DFT results

We ran r2SCAN+U shifted to the HSE06 gap on U2(C2O4)F6·2H2O [C2/c] and found that its direct absorption edge (α = 1 μm⁻¹) is 3.49 eV, its calculated excess of the optical onset over the energy gap is 0.00 eV, its direct absorption edge (α = 10 μm⁻¹) is 6.30 eV, its direct absorption coefficient at 589 nm is 0.00 per μm and its ideal solar cell efficiency η (thickness L = 0.5 μm, direct absorption) is 0.9 %.
When MnTl₂CsCl₅ [I4/mcm, no. 140] is calculated with r2SCAN+U+rVV10 shifted to the HSE06 gap, the direct absorption edge (α = 1 μm⁻¹) is 4.41 eV, the calculated excess of the optical onset over the energy gap is 0.09 eV, the direct absorption edge (α = 10 μm⁻¹) is 4.97 eV, the direct absorption coefficient at 589 nm is 0.00 per μm and the ideal solar cell efficiency η (thickness L = 0.5 μm, direct absorption) is 0.0 %.
We ran r2SCAN+rVV10 shifted to the HSE06 gap on C₁₄H₁₆B₂FeO₄ [C2/m, no. 12] and found that its direct absorption edge (α = 1 μm⁻¹) is 5.84 eV, its calculated excess of the optical onset over the energy gap is 1.10 eV, its direct absorption edge (α = 10 μm⁻¹) is 5.90 eV, its direct absorption coefficient at 589 nm is 0.00 per μm and its ideal solar cell efficiency η (thickness L = 0.5 μm, direct absorption) is 0.0 %.
We ran r2SCAN shifted to the HSE06 gap with spin–orbit coupling on LaBiF6 [Amm2] and found that its direct absorption edge (α = 1 μm⁻¹) is 5.62 eV, its calculated excess of the optical onset over the energy gap is 0.05 eV, its direct absorption edge (α = 10 μm⁻¹) is 5.84 eV, its direct absorption coefficient at 589 nm is 0.00 per μm and its ideal solar cell efficiency η (thickness L = 0.5 μm, direct absorption) is 0.0 %.
We ran r2SCAN shifted to the HSE06 gap with spin–orbit coupling on W₂BiNaO₈ [I-4, no. 82] and found that its direct absorption edge (α = 1 μm⁻¹) is 4.13 eV, its calculated excess of the optical onset over the energy gap is 0.44 eV, its direct absorption edge (α = 10 μm⁻¹) is 4.20 eV, its direct absorption coefficient at 589 nm is 0.00 per μm and its ideal solar cell efficiency η (thickness L = 0.5 μm, direct absorption) is 0.0 %.
We ran r2SCAN shifted to the HSE06 gap on UPbLi₂O₆ [R3, no. 146] and found that its direct absorption edge (α = 1 μm⁻¹) is 3.20 eV, its calculated excess of the optical onset over the energy gap is 0.36 eV, its direct absorption edge (α = 10 μm⁻¹) is 3.71 eV, its direct absorption coefficient at 589 nm is 0.00 per μm and its ideal solar cell efficiency η (thickness L = 0.5 μm, direct absorption) is 2.4 %.
When CuCaP₂O₇ [P-1, no. 2] is calculated with r2SCAN shifted to the HSE06 gap, the direct absorption edge (α = 1 μm⁻¹) is 4.21 eV, the calculated excess of the optical onset over the energy gap is 0.02 eV, the direct absorption edge (α = 10 μm⁻¹) is 4.69 eV, the direct absorption coefficient at 589 nm is 0.00 per μm and the ideal solar cell efficiency η (thickness L = 0.5 μm, direct absorption) is 0.0 %.
When Cr₂InNa₃S₆ [C2/m, no. 12] is calculated with r2SCAN shifted to the HSE06 gap, the direct absorption edge (α = 1 μm⁻¹) is 2.89 eV, the calculated excess of the optical onset over the energy gap is 0.21 eV, the direct absorption edge (α = 10 μm⁻¹) is 3.10 eV, the direct absorption coefficient at 589 nm is 0.00 per μm and the ideal solar cell efficiency η (thickness L = 0.5 μm, direct absorption) is 5.4 %.
When KCsSiSeS₂ [C2/m, no. 12] is calculated with r2SCAN+rVV10 shifted to the HSE06 gap, the direct absorption edge (α = 1 μm⁻¹) is 4.00 eV, the calculated excess of the optical onset over the energy gap is 0.49 eV, the direct absorption edge (α = 10 μm⁻¹) is 4.59 eV, the direct absorption coefficient at 589 nm is 0.00 per μm and the ideal solar cell efficiency η (thickness L = 0.5 μm, direct absorption) is 0.1 %.
We ran r2SCAN+rVV10 shifted to the HSE06 gap on TbOAt [P4/nmm, no. 129] (remark: 4f levels left out) and found that its direct absorption edge (α = 1 μm⁻¹) is 4.07 eV, its calculated excess of the optical onset over the energy gap is 0.38 eV, its direct absorption edge (α = 10 μm⁻¹) is 4.40 eV, its direct absorption coefficient at 589 nm is 0.00 per μm and its ideal solar cell efficiency η (thickness L = 0.5 μm, direct absorption) is 0.0 %.
When Na3Y(PO4)2 [C2/m] is calculated with r2SCAN shifted to the HSE06 gap, the direct absorption edge (α = 1 μm⁻¹) is 7.27 eV, the calculated excess of the optical onset over the energy gap is 0.57 eV, the direct absorption edge (α = 10 μm⁻¹) is 7.90 eV, the direct absorption coefficient at 589 nm is 0.00 per μm and the ideal solar cell efficiency η (thickness L = 0.5 μm, direct absorption) is 0.0 %.
We ran r2SCAN shifted to the HSE06 gap on PuAgF₅ [C2/c, no. 15] and found that its direct absorption edge (α = 1 μm⁻¹) is 2.94 eV, its calculated excess of the optical onset over the energy gap is 0.06 eV, its direct absorption edge (α = 10 μm⁻¹) is 3.18 eV, its direct absorption coefficient at 589 nm is 0.00 per μm and its ideal solar cell efficiency η (thickness L = 0.5 μm, direct absorption) is 5.3 %.
We ran r2SCAN+rVV10 shifted to the HSE06 gap on Li₂RbAsI₆ [R-3, no. 148] and found that its direct absorption edge (α = 1 μm⁻¹) is 3.40 eV, its calculated excess of the optical onset over the energy gap is 0.05 eV, its direct absorption edge (α = 10 μm⁻¹) is 3.41 eV, its direct absorption coefficient at 589 nm is 0.00 per μm and its ideal solar cell efficiency η (thickness L = 0.5 μm, direct absorption) is 1.7 %.
When Na2Fe(SO4)2·2H2O [P21/c] is calculated with r2SCAN+U shifted to the HSE06 gap, the direct absorption edge (α = 1 μm⁻¹) is 5.82 eV, the calculated excess of the optical onset over the energy gap is 1.49 eV, the direct absorption edge (α = 10 μm⁻¹) is 6.35 eV, the direct absorption coefficient at 589 nm is 0.00 per μm and the ideal solar cell efficiency η (thickness L = 0.5 μm, direct absorption) is 0.0 %.
We ran r2SCAN+rVV10 shifted to the HSE06 gap on CaTlRb₂Cl₅ [P4/mmm, no. 123] and found that its direct absorption edge (α = 1 μm⁻¹) is 4.54 eV, its calculated excess of the optical onset over the energy gap is 0.01 eV, its direct absorption edge (α = 10 μm⁻¹) is 5.16 eV, its direct absorption coefficient at 589 nm is 0.00 per μm and its ideal solar cell efficiency η (thickness L = 0.5 μm, direct absorption) is 0.0 %.
We ran r2SCAN+rVV10 shifted to the HSE06 gap on BiErCl₆ [C2, no. 5] (remark: 4f levels left out) and found that its direct absorption edge (α = 1 μm⁻¹) is 5.08 eV, its calculated excess of the optical onset over the energy gap is 0.04 eV, its direct absorption edge (α = 10 μm⁻¹) is 5.12 eV, its direct absorption coefficient at 589 nm is 0.00 per μm and its ideal solar cell efficiency η (thickness L = 0.5 μm, direct absorption) is 0.0 %.
We ran r2SCAN shifted to the HSE06 gap on RaTiB₂O₆ [R-3m, no. 166] and found that its direct absorption edge (α = 1 μm⁻¹) is 4.50 eV, its calculated excess of the optical onset over the energy gap is 0.62 eV, its direct absorption edge (α = 10 μm⁻¹) is 4.78 eV, its direct absorption coefficient at 589 nm is 0.00 per μm and its ideal solar cell efficiency η (thickness L = 0.5 μm, direct absorption) is 0.0 %.
We ran r2SCAN+rVV10 shifted to the HSE06 gap on Rb₃Br₂Cl [Immm, no. 71] and found that its direct absorption edge (α = 1 μm⁻¹) is 5.70 eV, its calculated excess of the optical onset over the energy gap is 0.04 eV, its direct absorption edge (α = 10 μm⁻¹) is 6.54 eV, its direct absorption coefficient at 589 nm is 0.00 per μm and its ideal solar cell efficiency η (thickness L = 0.5 μm, direct absorption) is 0.0 %.
When W₂BiKO₈ [C2/c, no. 15] is calculated with r2SCAN shifted to the HSE06 gap with spin–orbit coupling, the direct absorption edge (α = 1 μm⁻¹) is 3.78 eV, the calculated excess of the optical onset over the energy gap is 0.14 eV, the direct absorption edge (α = 10 μm⁻¹) is 3.82 eV, the direct absorption coefficient at 589 nm is 0.00 per μm and the ideal solar cell efficiency η (thickness L = 0.5 μm, direct absorption) is 0.3 %.
When NpAc₂O₆ [Pnnm, no. 58] is calculated with r2SCAN shifted to the HSE06 gap, the direct absorption edge (α = 1 μm⁻¹) is 4.89 eV, the calculated excess of the optical onset over the energy gap is 0.83 eV, the direct absorption edge (α = 10 μm⁻¹) is 5.21 eV, the direct absorption coefficient at 589 nm is 0.00 per μm and the ideal solar cell efficiency η (thickness L = 0.5 μm, direct absorption) is 0.0 %.
When Nb₂MgO₆ [C2/m, no. 12] is calculated with r2SCAN shifted to the HSE06 gap, the direct absorption edge (α = 1 μm⁻¹) is 5.53 eV, the calculated excess of the optical onset over the energy gap is 0.04 eV, the direct absorption edge (α = 10 μm⁻¹) is 5.79 eV, the direct absorption coefficient at 589 nm is 0.00 per μm and the ideal solar cell efficiency η (thickness L = 0.5 μm, direct absorption) is 0.0 %.
When C₉H₁₂N₂O₅ [P2₁, no. 4] is calculated with r2SCAN+rVV10 shifted to the HSE06 gap, the direct absorption edge (α = 1 μm⁻¹) is 5.39 eV, the calculated excess of the optical onset over the energy gap is 0.05 eV, the direct absorption edge (α = 10 μm⁻¹) is 6.28 eV, the direct absorption coefficient at 589 nm is 0.00 per μm and the ideal solar cell efficiency η (thickness L = 0.5 μm, direct absorption) is 0.0 %.
When KBiP4O12 [P21] is calculated with r2SCAN shifted to the HSE06 gap, the direct absorption edge (α = 1 μm⁻¹) is 6.65 eV, the calculated excess of the optical onset over the energy gap is 0.03 eV, the direct absorption edge (α = 10 μm⁻¹) is 6.73 eV, the direct absorption coefficient at 589 nm is 0.00 per μm and the ideal solar cell efficiency η (thickness L = 0.5 μm, direct absorption) is 0.0 %.
When AlFeMg₂KSi₃O₁₂ [P1, no. 1] is calculated with r2SCAN+U shifted to the HSE06 gap, the direct absorption edge (α = 1 μm⁻¹) is 3.07 eV, the calculated excess of the optical onset over the energy gap is 0.09 eV, the direct absorption edge (α = 10 μm⁻¹) is 3.54 eV, the direct absorption coefficient at 589 nm is 0.00 per μm and the ideal solar cell efficiency η (thickness L = 0.5 μm, direct absorption) is 3.5 %.